First-principles data

| Compound | System | Functional | Remark | Result |
|---|---|---|---|---|
| non-crystalline In–Ga–Zn oxide with [In]:[Ga]:[Zn] = 3:1:1 | Zn atom (bonded to 4 O; 2.84 Å from the defect) at an O vacancy with one H 2.9 Å away (charge -1; as H on metal; the missing O was bonded to 2 In, 1 Ga and 1 Zn; the metals nearest to the vacant site are In at 1.4 Å, Ga at 1.7 Å, In at 2.5 Å, Zn at 2.5 Å and In at 3.6 Å) | r2SCAN | such values missed their lab check; a learned potential made the glass; metals trap two of the electrons, and in HSE06 such forms are almost never as stable as charge +1 | QCC C_Q for Zn-67 -25.9 MHz; EFG asymmetry parameter η 0.87 |
| non-crystalline In–Ga–Zn oxide with [In]:[Ga]:[Zn] = 2:1:3 | Zn atom (bonded to 4 O; 3.44 Å from the defect) at interstitial H (charge +1; as a hydroxyl; nearest metals Ga at 2.5 Å, In at 2.5 Å, Ga at 2.8 Å, Zn at 2.9 Å and In at 2.9 Å) | HSE06 on r²SCAN geometries | such values missed their lab check; a learned potential made the glass | QCC C_Q for Zn-67 24.1 MHz |
| amorphous In-Ga-Zn oxide (In:Ga:Zn = 2:3:1) | Zn atom (bonded to 5 O; 3.23 Å from the defect) at interstitial H (charge -1; as a hydroxyl; nearest metals Zn at 2.3 Å, Zn at 2.4 Å, Ga at 2.5 Å, Ga at 2.6 Å and Zn at 2.7 Å) | r2SCAN | such values missed their lab check; a learned potential made the glass; metals trap two of the electrons, and in HSE06 such forms are almost never as stable as charge +1 | QCC C_Q for Zn-67 -19.9 MHz; EFG asymmetry parameter η 0.68 |
| amorphous InGaZnO4 (cooled at 3 K/ps) | Zn atom (bonded to 4 O and 1 H; to 4 O without the defect; 2.18 Å from the defect) at an O vacancy with one H 3.7 Å away (charge -1; as H on metal; the missing O was bonded to 1 In, 1 Ga and 2 Zn; the metals nearest to the vacant site are Ga at 1.2 Å, Ga at 1.7 Å, Ga at 2.8 Å, Zn at 3.0 Å and In at 3.3 Å) | HSE06 on r²SCAN geometries | such values missed their lab check; a learned potential made the glass; it may ionize in a larger cell; metals trap two of the electrons, and in HSE06 such forms are almost never as stable as charge +1 | QCC C_Q for Zn-67 -37.7 MHz |